Calculated properties

barium zinc gallium germanide Ba$_{2}$Zn$_{4}$Ga$_{3}$Ge (space group P$\bar{4}$m2, No. 115) / r²SCAN / magnitude of the Ge quadrupole coupling constant 45.5 MHz / highest nuclear quadrupole resonance frequency of germanium 7.59 MHz
rubidium copper uranium selenide RbCuUSe$_{3}$ (space group Cmcm, No. 63) / r2SCAN+rVV10 / magnitude of the Cu quadrupole coupling constant 2.56 MHz / highest nuclear quadrupole resonance frequency of copper 1.40 MHz